First-principles data

| compound | symmetry | case | functional | remark | result |
|---|---|---|---|---|---|
| clean surface of amorphous HfO2 | - | etch step SOCl2(g) → Cl (on 1 Hf) + SOCl (on 1 Hf and 1 O) (SOCl2 breaking its S-Cl bond), cell area 1.19 nm² | rev-vdW-DF2//r²SCAN+rVV10 | not checked against measurements; one patch of a glass that a learned potential made | adsorption energy before reaction (negative if bound) -1.23 eV; reaction energy ΔE_r from the isolated reactants to the product -2.35 eV |
| clean C54 TiSi2(001) surface | - | N atom (bonded to 2 C and Si, and to Ti of the surface; one of 2 alike) of intact adsorbed SiH2(NEt2)2, 0.64 nm⁻² coverage | PBEsol ΔSCF on r²SCAN+rVV10 geometries | not checked against measurements; the thin slab distorts; the surface is metastable, as it has a lower form; partly dissociated, with a bond stretched by over 18% | core-level N 1s binding-energy shift (relative to N bonded to 2 C and Si in gaseous SiH2(NEt2)2, after adding the adsorbate-free surface's work function) -1.47 eV |
| gas-phase ion-pair formation e⁻ + Sb(SiMe3)2 → Sb(SiMe3)⁻ + SiMe3⁺ + e⁻ | - | - | B2GP-PLYP-D3(BJ)//ωB97X-D3(BJ) | not checked against measurements | thermochemical threshold E_th(0 K) 7.28 eV |
| CaNi2Si | P63/mmc | - | DFT-PBEsol | not checked against measurements | aa component of the squared intraband plasma frequency, (ħω_p,aa)² 42.9 eV²; cc component of the squared intraband plasma frequency, (ħω_p,cc)² 8.08 eV² |
| amorphous Al2O3 film surface with an areal OH density of 7.2/nm² | - | Mo(CO)6 adsorbed on a full inhibitor layer of butylamine (bound by BuNH2 + OH* → C4H10N* + H2O; 3.6 per nm²), supercell area of 1.11 nm² | r²SCAN+rVV10 | not checked against measurements; one patch of a glass that a learned potential made; the slab has a lower form | ΔE_ads for the molecularly adsorbed state (negative = stable) -0.55 eV |
| the gas-phase reaction InF3(NCMe) → InF3 + MeCN | - | NCMe: acetonitrile | a collision-limit estimate on ωB97M(2)//PBE0-D3(BJ) | not checked against measurements | log10(k∞,max/s⁻¹) at 200 °C 4.8; log10(k∞,max/s⁻¹) at 300 °C 6.9; log10(k∞,max/s⁻¹) at 400 °C 8.3 |
| polar o-Hf0.5Zr0.5O2 with 3.12% of the cations replaced by Si | - | cell and ions relaxed to zero stress, single Zr16Hf15SiO64 SQS cell, single-domain state, 1 along the long axis, 3 along P measured from the fluorite phase | DFT (LDA) | not checked against measurements | piezoelectric coefficient e33 -1.45 C m⁻²; piezoelectric coefficient e31 -1.18 C m⁻²; piezoelectric coefficient e32 -1.48 C m⁻²; piezoelectric coefficient e15 -0.12 C m⁻²; piezoelectric coefficient e24 0.77 C m⁻² |
| Na3Pt4Ge4 | I-43m | r2SCAN structure | DFT-r2SCAN | - | ρ₀λ product (constant mean free path approximation) 24.7 ×10⁻¹⁶ Ω m² |
| tungstenite (tungsten disulphide) | P63/mmc, #194 | C-on-S substitution neighboring interstitial H, 2H polytype, at the measured lattice, charge -1, C3v symmetry, local vibrational mode: the highest of 4, mainly a stretch of C-H | RPBE | - | harmonic wavenumber 3086 cm-1 |
| Si0.5Ge0.5(100)-(2×1), with one H on each dimer atom | - | C atom (in C2H5; bonded to 2 H and C, and to Si of the surface) of reacted ZnEt2 (split into C2H5Zn (on Ge) and C2H5 (on Si)), coverage 0.82 per nm² | HSE06 ΔSCF on r²SCAN+rVV10 geometries | not checked against measurements; one random arrangement of the alloy; other products may be lower | core-level C 1s binding-energy shift (relative to C bonded to 2 H, C and Zn in gaseous ZnEt2) -0.43 eV |
| substitution of NH2OH for H2O in aqueous [Sn(H2O)5]²⁺ to form [Sn(NH2OH)(H2O)4]²⁺ | - | ligand, in any protonation state: hydroxylamine | r²SCAN-D4/SMD//B3LYP-D4 with 12 explicit outer waters | the same calculation in ωB97M-V/SMD missed its lab check; the method's mean absolute error on like measurements is 1.9 log units | binding constant expressed as log10 K at 25 °C -1.4 |
| 8-cation-layer α-Al2O3(10-10) slab (corundum, R-3c) in vacuum | - | indexed on a 4.8 × 4.8 × 13.0 Å cell, 2×1 cell, bare, doped with 2 Mg for Al and 1 O vacancy per 123 Å² cell, dopants in the outermost cation layer | PBEsol on r²SCAN+rVV10 geometries | not checked against measurements | solution energy (taking up rock-salt MgO and giving off corundum) 0.036 eV per Mg; change in vacuum-level offset upon doping (face nearer the dopants minus far face) -0.77 eV |
| non-crystalline In–Ga–Zn oxide with [In]:[Ga]:[Zn] = 4:2:3 | - | O atom (neighbours Zn at 1.87 Å (which has 4 O), Zn at 1.99 Å (4 O), In at 2.03 Å (4 O)), no defects, quench #3, broadening = 1 eV, energy calibrated to expt. ZnO peak | r²SCAN with half a core hole | not checked against measurements; a learned potential made the glass | X-ray absorption cross-section σ at O K-edge peak 1 of 3 0.93 Mb; cross section at the 2nd of 3 maxima in the O K-edge NEXAFS 0.91 Mb; oxygen K-edge X-ray absorption cross section at peak 3 of 3 0.48 Mb |
| gaseous Sn(NEtMe)3 | - | name: tris(ethylmethylamido)tin | PBE0-D3(BJ)//ωB97X-D3(BJ) | not checked against measurements | vertical ionization energy 6.38 eV; E(neutral) − E(anion) with both at the neutral equilibrium geometry 1.32 eV; electron affinity E(optimized neutral) − E(optimized anion) 2.15 eV; anion vertical detachment energy 2.51 eV |
| Pt in place of one Si atom 2.6 Å below the Si-terminated MnP-type RhSi(011) surface | - | axes b < a < c | BEEF-vdW on rescaled rev-vdW-DF2 geometries | the same calculation in rev-vdW-DF2 missed its lab check on pure metals | Pt-for-Si substitution energy vs. solid platinum and silicon 2.69 eV; ΔE_seg (this site minus the equivalent site at 4.2 Å depth) -0.21 eV |
| Mo_n (n = 4) on an α-cristobalite SiO2(101) slab with 4.9 surface Si-H bonds per nm² | - | best structure from the search, no reaction with the substrate | DFT-PBEsol | the same calculation in r2SCAN+rVV10 missed its lab check; rests on an intact structure that is metastable against reacting with the surface; a cluster reacted with the surface in this method; the flat form may be barely stable, or a saddle; the heaped form may be barely stable, or a saddle; the flat form isn't level | average adatom–adatom binding energy per atom of the cluster, isolated-adatom reference (positive = attractive) 3.39 eV; energy per atom relative to the bulk metal 3.61 eV; average binding energy per atom of the supported cluster, free-atom reference (positive = bound) 3.51 eV; fragmentation energy into adsorbed clusters of 2 and 2 atoms 4.10 eV |